According to r2SCAN, BaPtF5 (P-1) has an atomic volume of 15.8 Å³ per atom.
At the r2SCAN level, RaLu2O4 (Cmcm) shows a density ρ of 9.79 g cm⁻³, an energy relative to competing phases of 87 meV atom⁻¹ and an energy of cohesion of 6.51 eV/atom.
At the the Bethe-Salpeter equation (on r2SCAN's bands) level, BaSiF6 (R-3m) shows a S1 exciton binding energy (BSE) of 1.605 eV, an energy of the first bright exciton relative to the lowest singlet exciton of 506 meV, a first bright exciton's total oscillator strength of 3.96 per nm³, a lowest bright exciton oscillator strength for optimally polarised light of 5.9 per nm³ and a singlet–triplet energy gap ΔEST of 282.8 meV.
At the spin-polarised G0W0 from HSE06 level, ilmenite-type MnGeO3 (R-3) (start: HSE06) shows an E(lowest unoccupied d) − E_CBM (G₀W₀/HSE06) of 2.50 eV.
At the r2SCAN level, GdB2C (Cmmm) shows a ΔEf of -0.47 eV/atom.
According to r2SCAN, Ba3Si4H2 (P42/mnm) has a r2SCAN electronic dielectric constant of 9.31.
According to r2SCAN, ZrAuAl (P-6m2) has an atomic volume of 18.7 Å³ per atom.
At the r2SCAN level, CuPtO2 (Pmmm) shows a magnetic moment per atom of 0.00 μB per atom.
According to r2SCAN, NaCuSb (P63/mmc) has a magnetic moment per atom of 0.07 μB per atom.
According to r2SCAN, Ba2PtN2 (I4/mmm) has a ΔEf of -0.68 eV/atom.
At the r2SCAN level, Na8Ag2Hg2S7 (Fmm2) shows a ΔEf of -0.77 eV/atom.
According to r2SCAN, SrMnPdAs2 (P4/mmm) has a maximum local magnetic moment of 3.94 μB, a magnetisation μ0M of 0.00 T, an absolute DOS spin polarization at EF of 0.0 % and a lowest energy among non-FM spin configurations, referenced to FM of -370 meV per magnetic atom.
According to r2SCAN, YPt4Be4 (P4/nmm) has an atomic volume of 13.4 Å³ per atom.
According to a study of an altermagnet's splitting in HSE06 (with r2SCAN's k-mesh correction), CoIBr (I212121) (remark: from a coarse k-mesh) has an average altermagnetic spin splitting (HSE06) of 0.051 eV.
At the PBE+U level, LaMn3V4O12 (C2/m) shows a maximum local magnetic moment of 4.16 μB, a magnetisation μ0M of 0.54 T, an absolute DOS spin polarization at EF of 100 % and a lowest energy among non-FM spin configurations, referenced to FM of -5 meV per magnetic atom.
At the r2SCAN level, KScBr4 (Pmmn) shows a magnetic moment per atom of 0.00 μB per atom.
At the r2SCAN+rVV10 level, AgMnP2S6 (C2) shows a maximum local magnetic moment of 3.85 μB, a magnetisation μ0M of 0.00 T and a lowest energy among non-FM spin configurations, referenced to FM of -3 meV per magnetic atom.
According to PBE, V2(BO3)(CO3) (R32) has a ΔEf of -1.92 eV/atom.
According to r2SCAN+rVV10, Cs2SrTa2O7 (Cmmm) has a ΔEf of -3.01 eV/atom.
At the HSE06 level, MnScO2F (Cc) shows an average altermagnetic spin splitting (HSE06) of 0.051 eV.
At the PBE level, RbCr4O8 (I4/m) shows a ΔEf of -1.95 eV/atom.
At the r2SCAN level, Pt2FeGa (I4/mmm) shows a maximum local magnetic moment of 3.23 μB, a magnetisation μ0M of 0.71 T, an absolute DOS spin polarization at EF of 35 % and a lowest energy among non-FM spin configurations, referenced to FM of 33 meV per magnetic atom.
According to r2SCAN, La4Cu3ReO12 (R3m) has a ΔEf of -2.42 eV/atom.
At the r2SCAN+U level, VF2 (Pa-3) shows a calculated minimum vertical gap between the valence and conduction bands of 2.71 eV.